According to HSE06, CsHO in Cmc21 (-3% equibiaxial strain in (001)) has a calculated lowest direct band-gap energy E_dir of 5.453 eV, an energy difference ΔE with respect to the unstrained lattice of 2.887 meV atom⁻¹ and a direction-averaged in-plane stress σ_ip (positive for tension) of -0.785 GPa.
According to GW (G0W0 from HSE06), MgCd2WO6 in R3 ([0001]–[11-20] shear strain: +4.5%) has a calculated lowest direct band-gap energy E_dir of 4.239 eV.
At the HSE06 level, In3Al2Sb5 in R3m shows a calculated lowest direct band-gap energy E_dir of 0.868 eV.
At the HSE06 level, Lu2BiAsO8 in C2 ((001) biaxial strain, ε_∥ = +2.4%, ε_⊥ = 0) shows a calculated lowest direct band-gap energy E_dir of 2.849 eV.
At the evGW0@PBEsol level, HfZrSnS6 in Cm (-1% biaxial strain in the (001) plane) shows a calculated lowest direct band-gap energy E_dir of 2.374 eV.
According to PBE0+SOC, Cd3ZnSe4 in R3m has a calculated lowest direct band-gap energy E_dir of 2.044 eV.
At the HSE06 level, B4P2AsSb in P-4m2 (-1.5% uniaxial deformation along [001]) shows a calculated lowest direct band-gap energy E_dir of 1.438 eV.
According to evGW0@r2SCAN, AlBiO3 in C2/m ((001) biaxial strain, ε_∥ = +2%, ε_⊥ = 0) has a calculated lowest direct band-gap energy E_dir of 4.872 eV.